Calculated properties

Compound  Symmetry  System  Method  Remark  Result
gallium(III) nitride (GaN)  -  tantalum interstitial defect (Ta_i)  DD-RSH-CAM  the guest may have taken a host atom's site  distance from the Ta atom to its nearest neighbour, N (charge +3) 1.95 Å; distance from the Ta atom to its nearest neighbour, N (charge +2) 1.98 Å
InAl7N8  Cm  Ta on Al's site, an ordered alloy, on the 4b site with 4 N neighbours at a mean 1.90 Å  r2SCAN  -  distance from the Ta atom to its nearest neighbour, N (charge +1) 1.97 Å; displacement of the Ta atom from the lattice site (charge +1) 0.20 Å; distance from the Ta atom to its nearest neighbour, N (charge 0) 2.06 Å; displacement of the Ta atom from the lattice site (charge 0) 0.27 Å